First-principles data

crystal, case, theory, remark, "film thickness from the topmost atom of the uncoated substrate to the topmost atom of the monolayer, ignoring hydrogen [Å]"
bare (101̄0)-oriented AlN surface, "ordered monolayer of the carboxylic acid C9H18O2 (R-COOH → RCOO* + H*, R = octyl, H* on a surface anion), 3.24 molecules per square nanometre, with 1 in the computational cell", rev-vdW-DF2, this kind of calculation missed its lab check, 8.4
unmodified ZrO₂(1̄11) in the monoclinic phase, "ordered monolayer of the carboxylic acid C12H24O2 (R-COOH → RCOO* + H*, R = undecyl, H* on a surface anion), 2.25 molecules per square nanometre, with 1 in the computational cell", rev-vdW-DF2, this kind of calculation missed its lab check, 7.6
bare (110)-oriented NiAl surface, "ordered monolayer of the thiol C11H24OS (R-SH → RS* + ½ H2, R = 11-hydroxyundecyl), 3.46 molecules per square nanometre, with 2 in the computational cell", rev-vdW-DF2, this kind of calculation missed its lab check, 11.0
adsorbate-free rutile-type TiO₂(110), "ordered monolayer of the thiol C6HF5S (R-SH → RS* + H*, R = pentafluorophenyl, H* on a surface anion), 2.61 molecules per square nanometre, with 1 in the computational cell", rev-vdW-DF2, this kind of calculation missed its lab check; sensitive to the slab's thickness, 4.9
bare hexagonal La2O3(0001), "ordered monolayer of the carboxylic acid C19H38O2 (R-COOH → RCOO* + H*, R = octadecyl, H* on a surface anion), 3.74 molecules per nm², 2 per cell", rev-vdW-DF2, this kind of calculation missed its lab check; includes a rearrangement of the surface, 16.4
bare Ru(0001), "ordered monolayer of the carboxylic acid C12H22O2 (R-COOH → RCOO* + ½ H2, R = undec-10-enyl), 5.29 molecules per nm², 1 per cell", rev-vdW-DF2, this kind of calculation missed its lab check, 16.4
bare Ag(111), "ordered monolayer of the phosphonic acid C2H7O3P (R-PO(OH)2 → RPO3H* + ½ H2, R = ethyl), 3.97 molecules per nm², 2 per cell", rev-vdW-DF2, this kind of calculation missed its lab check, 5.1
Ta-terminated (0001) face of θ-TaN, "ordered monolayer of the carboxylic acid C13H26O2 (R-COOH → RCOO* + ½ H2, R = dodecyl), 5.38 molecules per square nanometre, with 2 in the computational cell", rev-vdW-DF2, "this kind of calculation missed its lab check; a carboxylate has bent over, and binds through its carbon too", 15.7